First-principles data

We ran PBEsol on a (100) surface slab of Ag3Sn intermetallic (thickness ≈ 7 Å, Ni substituted for the outermost Ag) (remark: doubtful) and found that its DOS near E_F (about ±0.2 eV) is 0.730 states/eV per atom.